First-principles data

r2SCANh gives AuCd2TlS4 [I4/m] a computed direct gap Eg^dir of 1.41 eV, a ρ_calc of 6.59 g/cm3 and a formation energy with respect to competing phases of 108 meV atom⁻¹.

r2SCAN+U gives the (101) surface of CaZn3Fe8O16 [I-42d] (remark: may be polar) a surface energy per unit area of 1.4 J m-2.

r2SCAN predicts that ordered Sn0.5Ge0.25Si0.25 [P21/m] has an atomic volume of 29 Å3/atom.

When LiZnSb (P63mc) is measured, the density is 5.222 g/cm³ (GaGeLi type). r2SCAN+rVV10 gives hexagonal lithium zinc antimonide [P63mc] a ρ_calc of 5.39 g/cm3, a formation energy with respect to competing phases of -52 meV atom⁻¹ and a cohesive energy (E_coh) of 2.47 eV/atom.

r2SCAN gives Cs7CNBr6 [Cm] a modulus of rigidity of 9 GPa and a Young's modulus E of 22 GPa.

r2SCAN predicts that AgLiF4(010) surface [C2/c] has a surface energy per unit area of 0.2 J m-2.

r2SCAN+rVV10 predicts that UAu2Te6 [P21/m] has an atomic volume of 29 Å3/atom.

r2SCAN+rVV10 gives AlCu3P2 [P3m1] (spin polarization neglected) an E_form of -0.3 eV/atom.

HSE06 predicts that Tl3CoO12H12 [R-3] has a computed direct gap Eg^dir of 2.90 eV and a computed energy gap including spin-orbit interaction of 2.85 eV.

r2SCAN predicts that ZrSrN2 [R-3m] has an atomic volume of 15 Å3/atom.

r2SCAN gives Co2RhSi [R-3m] an E_form of -0.4 eV/atom.

r2SCAN predicts that Na2Ti5Se8 [C2/m] has a modulus of rigidity of 37 GPa and a Young's modulus E of 92 GPa.

r2SCAN gives MoGd2O5 [I4/m] a computed direct gap Eg^dir of 0.87 eV.

r2SCAN+U gives Re3Ti5Sr8O24 [Pm-3m] a net magnetization after relaxing the spin orientations of 0.00 T and a stabilization energy of the lowest collinear or noncollinear state relative to the ferromagnet of 168 meV per magnetic atom.

r2SCAN predicts that Zr7B8N3 [P-3m1] (substrate: GaN(0001)) has an in-plane strain for the best simple epitaxial match to (0001)-oriented GaN of 0.1 %, a strain ε of the best symmetry-retaining coincidence lattice with GaN(0001) of 0.1 %, an ε_misfit for the best simple lattice match to GaN(0001) without symmetry breaking of 0.1 % and a smallest commensurate supercell area on GaN(0001) with strain ≤ 2% of 9 Å².

r2SCAN gives AgTiVO5 [P-1] an E_form of -2.4 eV/atom.

r2SCAN+rVV10 predicts that TiHfSe3 [R-3] has an E_form of -1.4 eV/atom.

r2SCAN+rVV10 predicts that Hg3Tl2PoTe3 [P-1] has a ρ_calc of 9.05 g/cm3, a formation energy with respect to competing phases of 1 meV atom⁻¹ and a cohesive energy (E_coh) of 2.09 eV/atom.

r2SCAN predicts that MnV2Ti5C8 [I4/mmm] has a ρ_calc of 5.31 g/cm3, a formation energy with respect to competing phases of 69 meV atom⁻¹, a cohesive energy (E_coh) of 6.76 eV/atom and an electronic DOS g(EF) of 0.29 per eV per atom.

r2SCAN+U predicts that Hf2NiSrO6 [P21] has a computed direct gap Eg^dir of 4.03 eV.

r2SCAN gives the (20-21) surface of Co6PdPt [P-6m2] a surface energy per unit area of 2.3 J m-2.

r2SCAN+rVV10 predicts that Ac2O2Se [P-3m1] has a modulus of rigidity of 47 GPa and a Young's modulus E of 120 GPa.

r2SCAN gives HfCuY2O6 [P21/m] an atomic volume of 12 Å3/atom.

HSE06 predicts that copper(II) metaphosphate [C2/c] has a computed direct gap Eg^dir of 4.61 eV.